DFT results

Task: estimate the r²SCAN result for Pd7ZnP2Te2 (I4/mmm).
Answer: Pd 4d electron count per atom (filled states) 9.3, occupied Pd 4d band centre relative to EF -3.25 eV, Zn 3d electron count per atom (filled states) 10, occupied Zn 3d band centre relative to EF -6.89 eV, P 3p electron count per atom (filled states) 3.4 and occupied P 3p band centre relative to EF -4.13 eV

Q: What does r²SCAN+rVV10 give for CsAgBe2Cl6 (C2/c)?
A: The EFG tensor eigenvalue Vzz for Cs is 4.77 ×10²¹ V/m², the EFG asymmetry (Cs) is 0.23, the unsigned quadrupole coupling constant (QCC) of Cs is 0.396 MHz, the highest zero-field quadrupole resonance frequency of the Cs nuclei is 0.084 MHz, the EFG tensor eigenvalue Vzz for Ag is -3.56 ×10²¹ V/m² and the EFG asymmetry (Ag) is 0.54.